[DFT-PBE] pseudobrookite ferric titanate(001) surface, 10.1 Å film (remark: not the ground state): surface energy = 0.67 J/m²
[MACE-MPA-0 (machine-learned potential)] GaAl6 (C2/m), (100) surface, 4.7 Å film: surface energy = 0.82 J/m²
[DFT-PBEsol] orthorhombic ZnSiN2 (Pna21), (100) surface, 10.5 Å film: surface energy = 2.08 J/m²
[DFT-PBEsol] InGa2AlSb4(11-20) surface (P3m1), 4.4 Å film: surface energy = 0.43 J/m²
[DFT-PBEsol] platinum disulfide(001) surface (Pnnm), 5.5 Å film: surface energy = 0.49 J/m²
[RPBE] TiNbSi4 (Amm2), (010) surface, 5.3 Å film (remark: doubtful: it includes the strain energy of another functional's geometry): surface energy = 1.75 J/m²
[DFT (LDA)] o-hafnium oxide(100) surface (Pca21), 7.9 Å film (remark: doubtful: it includes the strain energy of another functional's geometry): surface energy = 1.92 J/m²
[DFT-PBEsol] PdSeS(100) surface (P212121), 8.4 Å film: surface energy = 0.74 J/m²